{"compound": "HfIn31Te16S32", "space_group": "P1", "method": "r2SCAN+rVV10", "ρ_calc [g cm⁻³]": 4.56, "energy above the convex hull of competing phases [meV per atom]": 69, "cohesive energy per atom [eV atom⁻¹]": 3.46}
{"compound": "Zn16Si16Sb31P", "space_group": "C2", "method": "HSEsol", "ΔHf [eV atom⁻¹]": -0.03}